compound, space group, functional, result
Mg3Ag2Au, P-3m1, r²SCAN, B0 78 GPa
Pt3Mn2Ti, Cmmm, r²SCAN, "unscreened plasma frequency 3.79 eV; vF,rms 4.15 ×10⁵ m/s; ρλ 16.0 ×10⁻¹⁶ Ω m²; minimum plasma energy ħω_p 3.30 eV; largest principal plasma frequency 4.51 eV; electrical resistivity times electron mean free path (ρ·λ) for transport along the best axis 12.1 ×10⁻¹⁶ Ω m²"
ZnCu2Ca6, Immm, r²SCAN, formation energy per atom -0.1 eV atom⁻¹
Sn2Ag6Ca, P4/mmm, r²SCAN, C11 108 GPa; C12 28.4 GPa; C13 67.8 GPa; C33 101 GPa; C44 21.3 GPa; C66 5.4 GPa
CdSO3-II, P21/c, r²SCAN, Bader partial charge averaged over Cd sites 1.44 e; Bader partial charge averaged over S sites 2.60 e; Bader partial charge averaged over O sites -1.34 e
Li2IBr, P3m1, r²SCAN+rVV10, Bader partial charge averaged over Li sites 0.90 e; Bader partial charge averaged over I sites -0.88 e; Bader partial charge averaged over Br sites -0.91 e
RbCrSnCl6, P312, r²SCAN+U+rVV10, magnitude of e²qQ/h at the Cr site 0.288 MHz; highest Cr NQR frequency 0.144 MHz; main component Vzz of the EFG tensor at Sn 3.78 ×10²¹ V/m²; quadrupole asymmetry parameter for tin 0.02; main component Vzz of the EFG tensor at Cl 9.98 ×10²¹ V/m²; quadrupole asymmetry parameter for chlorine 0.85
Fe4NiPt4, I4/mmm, r²SCAN, average Bader volume of Fe 10.9 Å³; average Bader volume of Ni 10.3 Å³; average Bader volume of Pt 17.2 Å³
VNiRhPt, I-4m2, r²SCAN, shear elastic modulus 124 GPa; E 318 GPa; negative ratio of transverse to axial strain 0.28; ρ_calc 12.9 g/cm³; B 247 GPa; universal anisotropy factor AU 0.62
La4In2C, I41/amd, r²SCAN, average Bader volume of La 26.0 Å³; average Bader volume of In 41.1 Å³; average Bader volume of C 17.1 Å³
Al4Au3Sr2Si, P-4m2, r²SCAN, imaginary part of the interband dielectric function at 0.5 eV 66; imaginary part of the interband dielectric function at 0.75 eV 48; imaginary part of the interband dielectric function at 1 eV 34; imaginary part of the interband dielectric function at 1.25 eV 29; imaginary part of the interband dielectric function at 1.5 eV 19; imaginary part of the interband dielectric function at 2 eV 14
PrRuSi, P4/nmm, r²SCAN, main component Vzz of the EFG tensor at Ru 5.23 ×10²¹ V/m²; quadrupole asymmetry parameter for ruthenium 0.00; magnitude of e²qQ/h at the Ru site 58.2 MHz; highest Ru NQR frequency 17.5 MHz; main component Vzz of the EFG tensor at Si 0.46 ×10²¹ V/m²; quadrupole asymmetry parameter for silicon 0.00
C26H36N2O6P2, P-1, r²SCAN+rVV10, energy separation ΔE to the next valence band 0.31 eV
TiI2Cl, Amm2, r²SCAN+U+rVV10, formation energy per atom -1.2 eV atom⁻¹
RbCm(SO4)2, P2/c, r²SCAN, me* (DOS) 39 m_e; Nc at 300 K 6.2e+21 cm⁻³; separation between the lowest conduction band and the next one of the same spin 0.02 eV; hole eff. mass 34 m_e; hole density-of-states effective mass 21 m_e; effective DOS Nv (T = 300 K) 2.5e+21 cm⁻³
CaLaNi2As2, P-3m1, r²SCAN, main component Vzz of the EFG tensor at As -3.84 ×10²¹ V/m²; quadrupole asymmetry parameter for arsenic 0.00; magnitude of e²qQ/h at the As site 28.9 MHz; highest As NQR frequency 14.4 MHz
HfCr3Cu2Se8, R-3m, r²SCAN, volume scaling exponent of the magnetic moment 0.57; B 78.1 GPa
Hf4BaSe8, R-3m, r²SCAN+rVV10, (ρλ)_max (worst transport axis) 412 ×10⁻¹⁶ Ω m²
Sc6IrGa3, P21/m, r²SCAN, nearest-neighbour Sc–Ir distance 2.68 angstrom; nearest-neighbour Sc–Ga distance 2.77 angstrom
Li3B7O12, P-1, r²SCAN shifted to the HSE06 gap, "refractive index at 36° from [001] at a wavelength of 589 nm 1.54; n (λ = 589 nm, E at 52° to b) 1.57; refractive index at 589 nm for light polarized at 35° to a 1.59"
Zn5CuSc6, Cmmm, r²SCAN, imaginary part of the interband dielectric function at 3 eV 11; imaginary part of the interband dielectric function at 5 eV 8.3
C13H16O, Cc, r²SCAN+rVV10, cell volume per atom 8 Å³ per atom
CdMgS2, R3m, r²SCAN, conduction-band effective mass parallel to the ab plane 0.22 m_e; electron effective mass along c 0.24 m_e
ZnCa5O6, C2/m, r²SCAN, main component Vzz of the EFG tensor at Zn -0.67 ×10²¹ V/m²; quadrupole asymmetry parameter for zinc 0.29; magnitude of e²qQ/h at the Zn site 1.97 MHz; highest Zn NQR frequency 0.582 MHz